Computed values

4H-ZnS (P6₃mc), aluminum on the zinc site (Al_Zn) (site 2 of 2), under +0.5% of biaxial strain in the (0001) plane, 25% Al
functional: PW91
theoretical largest eigenvalue gap in the neighborhood of the Fermi level: 2.238 eV
theoretical energy separation between the highest filled and lowest empty states: 0.000 eV
measured: undoped ZnS (4H, P63mc): band gap = 3.85 eV

Ru₂Rh(001) surface (Cmcm), 10.7 Å film
functional: GGA-PBEsol
γ_surf: 2.9 J m⁻²

BaSb2O6 (P-31m), neutral Sb interstitial, 27-atom cell, from the pure elements
functional: GGA-PBE
remark: doubtful: it includes the strain energy of another functional's geometry
E_f: 4.6 eV

rock-salt SrSe, neutral strontium vacancy (V_Sr), 32-atom cell, Se-rich
functional: GGA-PBE
E_f: 2.5 eV

WMoS₃Te, atomically thin sheet
functional: GGA-PBEsol
remark: doubtful
EA: 4.3 eV

α-TiBr₃
functional: DFT-LDA
total magnetic moment per atom: 0.2 Bohr magnetons per atom

Zr₃PtS₄Te₄ (Pm)
functional: DFT-LDA
electronic density of states near the Fermi level (within about 0.4 eV): 0.240 states/eV per atom

In4Se3S (Pmn21), sheet, 2 layers
functional: PBE+D3(BJ)
energy of cleavage: 0.3 J m⁻²

Ge₄H, atomically thin sheet, with Br for the outermost H
functional: WC
EA: 4.9 eV

LaNi₂P₂(100) surface (I4/mmm), 8.0 Å film
functional: GGA-PBE
electronic density of states near the Fermi level (within about 0.2 eV): 0.708 states/eV per atom

Sc₃Sb₅Te₁₂, atomically thin sheet
functional: HSEsol
remark: doubtful
E_vac − E_VBM: 5.5 eV

InAlPAs(112̄0) surface (P3m1), 8.1 Å film
functional: GGA-PBEsol
average distance from each atom to its closest neighbor: 2.425 angstrom
extent of the slab's atomic coordinates along the surface normal: 7.010 angstrom
smallest interatomic separation: 2.328 angstrom

beta-Si₃N₄(0001) surface, 4.4 Å film
functional: PW91
EA: 4.7 eV
measured: Si3N4 (amorphous): electron affinity = 2.1 eV

InGaSb2 (P3m1), (11-20) surface, 9.1 Å film
functional: PET-MAD-S 1.6 (machine-learned potential)
γ_surf: 0.4 J m⁻²

TiVGeSi3 (C2)
functional: PET-OMAD-S (machine-learned potential)
enthalpy of formation: -0.5 eV atom⁻¹

Cu₆AsPS₈ (Pm)
functional: PET-OMat-S (machine-learned potential)
bulk modulus K: 73 GPa